Simulation summary

a shorted capacitor of tetragonal (P42/nmc) Hf0.5Zr0.5O2 (100) between Ta-ended TaN(111) electrodes (8 cation planes thick, ordered alloy, clamped to the polar phase's lattice, pseudocubic indices, fourfold axis in the plane along the polar phase's long axis, rock-salt TaN strained to fit the film, abrupt single-domain model, at the wider of its two interfaces) was studied in r2SCAN+rVV10 (remark: not checked against measurements; some inner layers became distorted; an electrode reconstructed), where its areal density of Hf(film)–Ta(electrode) contacts equals 12.6 per nm², its d_min(Hf_film–Ta_electrode) equals 2.88 Å and its mean contact distance d(Hf_film–Ta_electrode) equals 3.37 Å.